Q: What does r2SCAN+U give for monoclinic CoV<sub>2</sub>O<sub>5</sub> (C2/c, #15)?
A: The largest atomic moment is 2.60 μB, the magnetisation is 0.60 T and the lead of parallel spins over the best other order is 6.3 meV per magnetic atom.

Task: estimate the r²SCAN result for monoclinic Sr<sub>2</sub>Cu(SeO<sub>3</sub>)<sub>2</sub>Cl<sub>2</sub> (P2<sub>1</sub>/c, #14).
Answer: largest atomic moment 0.69 μB, magnetisation 0.00 T and lead of parallel spins over the best other order -12 meV per magnetic atom

Task: estimate the r²SCAN result for tetragonal CaCrF<sub>4</sub> (P4/mcc, #124).
Answer: largest atomic moment 2.83 μB, magnetisation 0.00 T and lead of parallel spins over the best other order -235 meV per magnetic atom

Task: estimate the r2SCAN+U result for orthorhombic KY<sub>2</sub>NiO<sub>5</sub> (Immm, #71).
Answer: largest atomic moment 1.20 μB, magnetisation 0.10 T, size of the spin polarisation at Fermi level 100 % and lead of parallel spins over the best other order 23 meV per magnetic atom